| Formula | Case | Theory | Remark | Result |
|---|---|---|---|---|
| fluorinated bixbyite Y2O3(111), with 3.1 bridging F per nm², after adsorbing 2.1 HF per nm² | reaction HF(g) → HF(surface, split or whole), 1.94 nm² cell | r²SCAN+rVV10 | not checked against measurements | coverage-averaged reaction energy, 0 → this coverage -2.48 eV; average reaction energy from 1.0 per nm² to this coverage -2.47 eV |
| reactant complex of the gas-phase reaction MoO2(acac)2 + cyclo[NHSiH2NHSiH2] → MoO2(NHSiH2NHSiH2OC(CH3)(CHC(O)(CH3)))(acac) | singlet; second reactant: a molecular model of a silazane ring of two Si; surface modeled: silicon nitride; acac: acetylacetonate | ωB97X-D3(BJ) | - | Mo-O bond length (bond that breaks during the reaction) 2.00 Å; Mayer bond order of the Mo–O bond broken in the reaction 0.94; Si-N bond length (bond that breaks during the reaction) 1.72 Å; Mayer bond order of the Si–N bond broken in the reaction 1.10; r_Mo–N (bond formed during the reaction) 3.93 Å; Mayer bond index of the Mo-N bond that the reaction creates 0.00 |
| zinc blende AlN co-doped with 8.33% In and 8.33% La on the cation sites | σ = 0, single SQS configuration, Al40In4La4N48 | DFT-LDA | not checked against measurements | energy above the wurtzite phase 43.8 meV per formula unit |
| N on O's site near the interface of SiO2 on the polar faces of Al0.25Ga0.75N | 2.2 Å into the amorphous SiO2 from interface 1, the metal face, (0001), of Al0.25Ga0.75N against SiO2, at a site bonded to 2 Si, Fermi level at the VBM of Al0.25Ga0.75N, against N2 molecules and O2 molecules | HSE06 hybrid DFT | one site in one model; not checked against measurements | formation energy for a defect charge of +1 3.95 eV; formation energy for a defect charge of 0 5.20 eV |